First-principles data

| Crystal | Symmetry | Functional | Result |
|---|---|---|---|
| CsRbCo2Cl8 | P-1 | r2SCAN+U+rVV10 shifted to the HSE06 gap | static refractive index n(0) 1.78; high-frequency dielectric constant ε∞ 3.16; RI at 589 nm 1.89; optical birefringence (λ → ∞) 0.014; optical anisotropy Δn (589 nm) 0.040; direct absorption onset at α = 1 μm⁻¹ 2.62 eV |
| K4Br3Cl | Cmmm | r2SCAN+rVV10 shifted to the HSE06 gap | static refractive index n(0) 1.60; high-frequency dielectric constant ε∞ 2.55; RI at 589 nm 1.62; optical birefringence (λ → ∞) 0.001; optical anisotropy Δn (589 nm) 0.001; νd 41 |
| C18H32CuN2O8P2 | P-1 | r2SCAN+rVV10 shifted to the HSE06 gap | static refractive index n(0) 1.64; high-frequency dielectric constant ε∞ 2.70; RI at 589 nm 1.67; optical birefringence (λ → ∞) 0.187; optical anisotropy Δn (589 nm) 0.209; νd 38 |
| La2PH2I | P-3m1 | r2SCAN shifted to the HSE06 gap | static refractive index n(0) 2.78; high-frequency dielectric constant ε∞ 7.70; RI at 589 nm 3.21; optical birefringence (λ → ∞) 0.020; optical anisotropy Δn (589 nm) 0.051; direct absorption onset at α = 1 μm⁻¹ 2.28 eV |